First-principles data

Q: What does r²SCAN give for ThCd2 [P6/mmm]?
A: The atomic volume is 25.4 Å³ per atom.